DFT results

DFT-HSE06 run on ZrTa2Ir2Ga2(10-11) slab (space group R-3m, no. 166), 7.4 Å film finished: work function = 4.56 eV
DFT-HSE06 run on Zr6ZnSb2(10-10) slab (space group P-62m, no. 189), 13.2 Å film finished: work function = 3.59 eV
DFT (LDA) run on NiCuAl(110) slab (space group I4mm, no. 107), 4.1 Å film finished: work function = 4.72 eV
SCAN+rVV10 run on Pt8Ge(001) slab (space group I4/mmm, no. 139), 7.9 Å film finished: work function = 5.73 eV
DFT (LDA) run on Ti2VSi6(001) slab (space group C222, no. 21), 19.4 Å film finished: work function = 3.96 eV
DFT-HSE06 run on Th2Pd2In(100) slab (space group P4/mbm, no. 127), 15.6 Å film finished: work function = 3.17 eV
DFT-r2SCAN run on Ti5WMn4 (space group P4/mmm), (110) surface, 4.2 Å film (remark: doubtful) finished: work function = 4.14 eV
BEEF-vdW run on RhPt2Zn3(101) slab (space group P4/mmm, no. 123), 11.4 Å film finished: work function = 4.78 eV